Simulation summary

At the AM05 level, the (100) surface of BaAu3Ge [I4mm] (9.5 Å film) (remark: doubtful: it includes the strain energy of another functional's geometry) shows a surface energy of 0.92 J/m².

According to PET-MAD-S 1.6 (machine-learned potential), the (100) surface of LaPt2B2C [I4/mmm] (9.6 Å film) has a surface energy of 1.79 J/m².

According to HSE06, the (100) surface of Cd2ZnSeTe2 [Cmc21] (13.2 Å film) has a surface energy of 0.23 J/m².

At the r2SCAN+SOC level, ZnBa2AsSb(010) [P2_1/m, no. 11] (11.5 Å film) (remark: doubtful: it includes the strain energy of another functional's geometry) shows a surface energy of 0.65 J/m².

According to PET-MAD-S 1.6 (machine-learned potential), RhScAs(001) [Pnma, no. 62] (7.5 Å film) has a surface energy of 1.86 J/m².

According to r²SCAN, hexagonal tantalum disilicide(11-20) (3.2 Å film) has a surface energy of 2.12 J/m².

At the PET-OMat-S (machine-learned potential) level, ordered Rb0.5Na0.5HgBr3(11-20) [R-3, no. 148] (3.6 Å film) (remark: doubtful: the cells may differ in a second way, such as a distortion that only some of them made, so their differences needn't come from the stated change) shows a surface energy of 0.04 J/m².

According to N12, CdGePAs(010) [Cc, no. 9] (8.2 Å film) (remark: doubtful: it includes the strain energy of another functional's geometry) has a surface energy of 0.53 J/m².

According to r²SCAN, PtLuP(11-20) [P-6m2, no. 187] (10.1 Å film) has a surface energy of 1.54 J/m².

At the GGA-PBEsol level, Pb2Lu(101) [I4/mmm, no. 139] (14.5 Å film) shows a surface energy of 0.74 J/m².

According to r²SCAN, Cu3YP2(11-20) [P-3m1, no. 164] (5.9 Å film) has a surface energy of 1.21 J/m².

According to HSE06, Ti2Te(100) [I4/mmm, no. 139] (8.7 Å film) (remark: doubtful: it includes the strain energy of another functional's geometry) has a surface energy of 1.45 J/m².